First-principles data

r²SCAN+rVV10//rev-vdW-DF2 predicts that the decomposition of surface-bound RhH(CO)4 to surface-bound Rh(CO)4 and H on Rh(111) with 6.0 coadsorbed NH per nm² (lateral cell area: 1.01 nm²) (remark: the same calculation in rev-vdW-DF2 missed its lab check on clean surfaces' barriers; the layer rearranges into a higher form than its reference, and a lower one may exist; the slab's lower magnetic state isn't used; the top lies below the separated reactants or products) has a transition-state energy relative to the gas-phase reactant of -3.62 eV.
RPBE//rev-vdW-DF2 gives the reaction NH3* → NH2* + H* on Mo(110) precovered with 1.8 CH2CHCHCH2 per nm² (1.12 nm² cell) (remark: the layer has a lower arrangement that the search missed; any barrier to entering the layer is left out) a transition-state energy relative to the gas-phase reactant of 0.43 eV.
optB88-vdW//rev-vdW-DF2 predicts that the dissociation step *Ru(CO)5 → *Ru(CO)4 + *CO on H/Ru(0001) with 7.5 H atoms per nm² already on the surface (lateral cell area: 1.59 nm²) (remark: the same calculation in rev-vdW-DF2 missed its lab check on clean surfaces' barriers) has a transition-state energy relative to the gas-phase reactant of -3.94 eV and a change in transition-state energy from the clean surface, with both energies relative to the gas of 0.37 eV.
r²SCAN+rVV10//rev-vdW-DF2 predicts that the reaction Ir(hfac)(CO)2* → Ir(hfac)(CO)* + CO* on Ir(111) precovered with 5.6 NH per nm² (1.61 nm² cell, hfac: hexafluoroacetylacetonate) (remark: the same calculation in rev-vdW-DF2 missed its lab check on clean surfaces' barriers; the layer has a lower arrangement that the search missed; the barrier may be too high, as the path starts above the reactants' lowest state; counts from the reactant's rearranged layer; the top may be too high, as its layer is in a higher form than the reactant's; the search may have missed a lower arrangement of the layer) has a transition-state energy relative to the gas-phase reactant of -2.46 eV and a change in transition-state energy from the clean surface, with both energies relative to the gas of 0.88 eV.